DFT results

TiTaAl6 [P4/mmm] by PBEsol+DMFT at 600 K with a fixed double counting, paramagnetic => DMFT gap in the paramagnetic phase 0.0 eV, mass renormalisation factor within DMFT 1.09, Sommerfeld coefficient γ per formula unit from DMFT 5.2 mJ/(mol K²), maximum root-mean-square z component of the instantaneous local moment in DMFT 1.66 μB, largest long-time local moment (z component, paramagnetic DMFT) 0.15 μB
Si2C2H3Cl5 [P-1] by DFT-r2SCAN => magnetization M 0.0 μB per atom